{"compound": "monoclinic AlInS₃", "space_group": "Cm", "method": "DFT-r2SCAN", "average distance from the S site to its first coordination shell [Å]": 2.398}